Computed values

intermetallic HfV (Pm$\bar{3}$m) by WC => D(E) averaged from about 0.4 eV below to about 0.4 eV above E$_{F}$ 1.575 states/eV per atom, near-E$_{F}$ spin polarization -12.53 %, largest atomic spin magnetic moment 1.408 Bohr magnetons, enthalpy of mixing ΔH$_{mix}$ with respect to pure Im$\bar{3}$m vanadium and Im$\bar{3}$m hafnium 105.2 meV atom⁻¹
intermetallic Pd$_{2}$AgCu$_{5}$ (I4/mmm), Ga$_{\mathrm{Cu}}$ defect (next to 2 Ag, 6 Cu and 4 Pd), 1 in every 20 substituted by r2SCAN => energy of substitution -1.09 eV
magnesium rhodium germanide MgRh$_{4}$Ge$_{6}$ (I$\bar{4}$2m) by rev-vdW-DF2 (remark: doubtful: it includes the strain energy of another functional's geometry) => heat of formation -0.45 eV per atom
GaInSe$_{2}$Te$_{2}$ (P1) by BLYP (remark: doubtful) => harmonic mean of the directional hole effective masses 0.406 mₑ